Computed values

harmonic transition-state theory on r2SCAN+rVV10//rev-vdW-DF2 gives the decomposition of adsorbed CCCCC to adsorbed CCCC and adsorbed atomic carbon over the Si-terminated (011) surface of MnP-structured RhSi (lattice constants b < a < c) (remark: the same calculation in rev-vdW-DF2 missed its lab check on barriers) a log10 kf(200 °C) in s⁻¹ of -8.6, a log10 kf(300 °C) in s⁻¹ of -4.8, a log10 kf(400 °C) in s⁻¹ of -2.0 and a lg(k_rev/s⁻¹) at 300 °C, site-normalised, unit coverages of 2.5. r2SCAN+rVV10 gives the reaction Si-F + NH3 → Si-NH2 + HF of one molecule with one Si-F bond in amorphous fluorinated silicon oxide (SiOF) with 7 at.% fluorine (simulation cell Si36F8O68) (at one 1.58 Å bond picked as typical, with the attacked Si bonded to F at 1.58, O at 1.60, O at 1.61 and O at 1.61 Å, and the leaving F to 1 Si, with the molecule beside it, before it reacts) (remark: the glass is a bond-switching model) a net atomic charge on the attacked Si (Bader) of 3.28 e, a Bader charge of the leaving fluorine of -0.85 e, a Bader effective charge of the N atom originating from the molecule of -1.20 e and a net Bader charge on the transferring H of 0.40 e. HSE06 (partly with r2SCAN force constants) + T-matrix and Boltzmann transport gives a sodium-on-magnesium substitution in rock-salt magnesium oxide (charge -1, no free-carrier scattering, 1e20 defects/cm³) (remark: the same calculation in r2SCAN missed its lab check on dopants that give free carriers) a lattice thermal conductivity κL at 300 K in the mass-only approximation for defect scattering of 54.8 W/mK. DFT (r2SCAN) predicts that Sc_Al at the Al3Sc(111)/α-quartz SiO2(0001) coincidence interface with O-terminated SiO2 (substituting for Al 0.2 Å from the interface plane, one antisite atom per 0.87 nm², matched at 3:4 surface cells, rotated by 30°, SiO2 strained by 1.7% and 1.7%) (remark: not checked against measurements; an idealized interface, with no sites tried inside the SiO2; the partner has distorted; a lower structure may exist; the antisite atom relaxes over 1 Å off that site) has a solute binding energy relative to a substitutional site in bulk Al3Sc, negative if bound of -1.00 eV.